Simulation summary

With DFT-HSE06, we obtain for substitutional cobalt on the lanthanum site (Co_La) in A-type La₂O₃ (charge -2, spin 1, about C1 symmetry, nucleus: La with 7 O at 2.38 to 2.76 Å, 4.78 Å from the atom with the most spin) (remark: hardly checked against measurements for such a metal; the isotropic part lacks core polarization) a smallest-magnitude principal value of the HFC tensor A(¹³⁹La) of 3.86 MHz, a lanthanum-139 principal hyperfine constant A2 (second largest in magnitude) of 3.93 MHz and a largest-magnitude principal value of the HFC tensor A(¹³⁹La) of 5.96 MHz.